Relaxed structures from a DFT study of the gas-phase ligand exchange Ni(CH2CHCH2)2 + SiH3N(CH3)2 → Ni(CH2CHCH2)(N(CH3)2) + SiH3CH2CHCH2

They can include metastable forms and fragments. Learned potentials proposed many of the starting structures.

An intermediate (8 C, 19 H, 1 N, 1 Ni and 1 Si atoms, singlet), relaxed in ωB97X-D3(BJ):
30
pbc="F F F"
Ni 0.252 0.1 -0.909
C 1.821 1.267 -1.291
H 1.446 2.227 -0.917
H 2.821 0.986 -0.955
C 1.315 0.75 -2.501
H 1.876 -0.02 -3.044
C -0.049 0.921 -2.756
H -0.558 1.831 -2.411
H -0.527 0.391 -3.584
C -1.073 -1.536 -1.344
H -1.034 -1.544 -2.434
H -0.675 -2.42 -0.839
C -1.845 -0.63 -0.672
H -2.338 0.15 -1.267
C -2.202 -0.654 0.773
H -3.274 -0.441 0.882
H -2.002 -1.638 1.219
C 0.794 -1.522 1.413
H 0.73 -1.584 2.517
H 0.049 -2.215 1.005
H 1.795 -1.888 1.116
N 0.563 -0.148 0.975
C 1.613 0.663 1.591
H 2.623 0.368 1.256
H 1.464 1.729 1.367
H 1.582 0.551 2.691
Si -1.257 0.701 1.758
H -0.619 0.342 3.066
H -2.492 1.384 2.355
H -0.8 1.88 0.942
